{"compound": "Sc2Co2Zn", "space_group": "No. 71", "system": "(100)-oriented surface, t_film = 5.9 Å", "method": "vdW-DF2", "DOS near E_F (about ±0.2 eV) [states/eV per atom]": 0.876}
{"compound": "Pd4Te", "space_group": "P-421c", "system": "(001) surface, 11.5 Å film", "method": "hybrid DFT (HSE06)", "DOS near E_F (about ±0.2 eV) [states/eV per atom]": 0.410}